Computed values

TaWN2 (space group Imm2), (100) surface, 4.4 Å film by PBE -> density of electronic states g(E) within roughly 0.2 eV on either side of the Fermi level 0.910 states/eV per atom
ordered Hf₀.₄Zr₀.₆N (space group No. 12), neutral vacant Zr site (site 1 of 2), 30 atoms/cell by PBEsol -> density of electronic states g(E) within roughly 0.4 eV on either side of the Fermi level 0.257 states/eV per atom